At the r²SCAN level, an O atom (bonded to 1 In, 1 Ga and 1 Zn; 3.83 Å from the defect) at an O vacancy holding one H (charge -1; as H on metal; the missing O was bonded to 1 In, 1 Ga and 2 Zn; nearest metals Ga at 1.2 Å, Ga at 1.7 Å, Ga at 2.8 Å, Zn at 3.0 Å and In at 3.3 Å) in a-InGaZnO₄ (cooling rate 3 K/ps) (remark: not checked against measurements; a learned potential made the glass; it may ionize in a larger cell; metals trap two of the electrons, and in HSE06 such forms are almost never as stable as charge +1; without the cell's charged background, about 0.2 eV higher per unit of positive charge; with the core hole its sign may differ) shows an initial-state ΔBE(O 1s) vs. the O mean in the defect-free film of -0.26 eV and an initial-state ΔBE(O 1s) vs. the same atom without the defect of 0.10 eV.